First-principles data

Formula	Space group	Case	Functional	Result	experimental value
B2 FeCo	-	(111)-plane biaxial strain: -3%	DFT (r2SCAN)	density of states within about 0.2 eV of the Fermi energy 0.391 states/eV per atom; average Fermi velocity 5.936 10⁵ m/s; degree of spin polarisation around EF -34.56 %; maximum site-projected spin moment 3.046 μB; E(ε) − E(0) 31.21 meV atom⁻¹; mean in-plane stress (negative in compression) -15.12 GPa	unstrained FeCo (CuZn type, Pm-3m): ordered moment = 3 μB (for Fe, ordered state)
Ga2AuPt3Mg4	C2, no. 5	(001)-plane biaxial strain: +1%	r²SCAN+SOC	density of states within about 0.2 eV of the Fermi energy 0.291 states/eV per atom; E(ε) − E(0) 2.054 meV atom⁻¹; mean in-plane stress (negative in compression) 1.771 GPa	-
epsilon-TiO	-	-	DFT (r2SCAN)	density of states within about 0.2 eV of the Fermi energy 0.109 states/eV per atom; ħω_p (directional average) 1.913 eV; basal-plane Drude plasma energy ħω_p 1.911 eV; bare c-axis plasma frequency ωp,c 1.918 eV; ρ × λ (directional average) 54.97 10⁻¹⁶ Ω m²; bulk resistivity × MFP, basal plane 53.23 10⁻¹⁶ Ω m²	-
Al4InN3As2	R3m, no. 160	using the InGa4N3As2 cell parameters	vdW-DF2	density of states within about 0.2 eV of the Fermi energy 0.127 states/eV per atom	-